{"formula": "CuP2Se", "sg": "Pbca, no. 61", "xc": "HSE06 hybrid DFT", "computed bandgap [eV]": 1.46}